Computed values

Formula	Symmetry	System	Method	Remark	Formation enthalpy [eV]
triclinic Pt1 Se8 Sn2 Ti1	P1	point defect Sn_Se^0 (site 3 of 8), 24 atoms per supercell, pure elements as reference	PET-OMat-S (machine-learned potential)	doubtful: it includes the strain energy of another functional's geometry	0.4
rhombohedral Ir2 Pd1 Sc4 Zn1	R-3m	point defect Va_Zn^0, 32 atoms per supercell, pure elements as reference	HSE06	doubtful: it includes the strain energy of another functional's geometry	0.5
hexagonal Ga3 Pd1 Sr2	P-6m2	point defect Pd_i^0, 24 atoms per supercell, pure elements as reference	r²SCAN	-	0.4
triclinic Cu1 Mg2 O6 Te1	P1	point defect Va_O^0 (site 5 of 6), 30 atoms per supercell, pure elements as reference	PBEsol	-	3.1
MoBiF6	R-3	neutral Bi-on-Mo antisite, 32-atom cell, from the pure elements	PBEsol	-	-0.6
monoclinic ordered In0.375Ga0.125Al0.5Sb	Pm	point defect Va_Sb^0 (site 3 of 8), 32 atoms per supercell, pure elements as reference	PET-MAD-S 1.6 (machine-learned potential)	-	2.3
Cd2Zn4SeTe5	P1	neutral Zn vacancy (site 1 of 4), 24-atom cell, from the pure elements	HSE06	doubtful: it includes the strain energy of another functional's geometry	3.2
Mo3ReS5Se3	Cm	neutral S vacancy (site 5 of 5), 24-atom cell, from the pure elements	r²SCAN+rVV10	-	3.4
Co5Se8	I-4m2	neutral Se vacancy (3-fold site), 26-atom cell, Co-rich	HSE06	doubtful: it includes the strain energy of another functional's geometry	1.6
monoclinic Ga1 In3 N6 Sc2	C2/m	point defect Va_In^0 (site 2 of 2), 36 atoms per supercell, pure elements as reference	r²SCAN+rVV10	-	4.5
monoclinic Cd3 Hg1 Mg2 S6	Cm	point defect Hg_Mg^0 (site 2 of 2), 36 atoms per supercell, pure elements as reference	r²SCAN	-	2.9
HgZnSe2	Pmn21	neutral Se vacancy (next to 3 Hg and 1 Zn), 32-atom cell, from the pure elements	LDA	doubtful: it includes the strain energy of another functional's geometry	1.9
orthorhombic Ge1 Hf1 O4	Cmmm	point defect Hf_Ge^0, 24 atoms per supercell, pure elements as reference	MACE-MPA-0 (machine-learned potential)	-	-5.6
Pd8Si2S	P-1	neutral Pd-on-Si antisite, 33-atom cell, from the pure elements	r²SCAN	-	2.9
trigonal Ag1 Sb1 Te2	P-3m1	point defect Ag_Sb^0 (site 2 of 2), 36 atoms per supercell, pure elements as reference	r²SCAN	-	-0.7
monoclinic C5 Ge3 Si6 Sn2	Pm	point defect Va_Ge^0 (site 3 of 3), 32 atoms per supercell, pure elements as reference	PET-MAD-S 1.6 (machine-learned potential)	-	1.4
rhombohedral Nb1 S8 Zr3	R-3m	point defect S_i^0, 24 atoms per supercell, pure elements as reference	LDA	doubtful: it includes the strain energy of another functional's geometry	0.1
hexagonal Ni1 Pd2 Sc3 Sn3	P-62m	point defect Va_Sc^0, 27 atoms per supercell, pure elements as reference	HSE06	doubtful: it includes the strain energy of another functional's geometry	2.9
tetragonal Ga1 Hf1 S1	P4/nmm	point defect Va_Ga^0, 24 atoms per supercell, pure elements as reference	r²SCAN	-	1.5
tetragonal In2 Mo1 Pt9	P4/mmm	point defect Va_Pt^0 (site 3 of 4), 24 atoms per supercell, pure elements as reference	PET-OMat-S (machine-learned potential)	-	1.1
SrCuGe	P63/mmc	neutral Sr interstitial, 24-atom cell, from the pure elements	PBEsol	doubtful	2.6
tetragonal Ir3 Pt1 Si4 Zr2	P-4m2	point defect Va_Ir^0 (5-fold site), 40 atoms per supercell, pure elements as reference	mBEEF	doubtful: it includes the strain energy of another functional's geometry	3.3
orthorhombic Co6 Ga5 Ge1	Cmmm	point defect Va_Ga^0 (site 1 of 3), 36 atoms per supercell, pure elements as reference	r²SCAN+rVV10	doubtful: it includes the strain energy of another functional's geometry	2.0
Pd2TeSe3	Pc	neutral Se-on-Pd antisite (next to 4 Se and 2 Te), 24-atom cell, from the pure elements	OFR2	doubtful: it includes the strain energy of another functional's geometry	2.3
orthorhombic ordered Sr0.5Ca0.5HfO3	Imm2	point defect H_i^0, 30 atoms per supercell, pure elements as reference	r²SCAN+rVV10	-	3.2
monoclinic ordered Cd0.375Zn0.625S0.25Te0.75	Cm	point defect Va_S^0 (next to 1 Cd and 3 Zn), 32 atoms per supercell, pure elements as reference	HSE06	doubtful: it includes the strain energy of another functional's geometry	3.0
Ga5AlP3Sb3	Pmm2	neutral Ga vacancy (site 4 of 5), 24-atom cell, from the pure elements	PBEsol	doubtful	3.7
hexagonal Al1 Pt1 Ti1	P6_3/mmc	point defect Al_Ti^0, 36 atoms per supercell, pure elements as reference	r²SCAN	-	0.5
tetragonal B2 Fe1 Mn1 Sc1	I-4m2	point defect Mn_Sc^0, 25 atoms per supercell, pure elements as reference	PBEsol	-	2.2
tetragonal Ga1 Pt12 Y3	P4/mmm	point defect Va_Pt^0 (site 4 of 5), 32 atoms per supercell, pure elements as reference	r²SCAN	-	1.4
tetragonal Ag5 Al1	P4/mmm	point defect Ag_Al^0, supercell size: 24 atoms, chemical potential limit: Ag-rich	AM05	doubtful: it includes the strain energy of another functional's geometry	-0.1
rhombohedral Fe3 Ta2 V1	R-3m	neutral vanadium on the Fe site, 24 atoms per supercell, pure elements as reference	r²SCAN+rVV10	doubtful	-0.1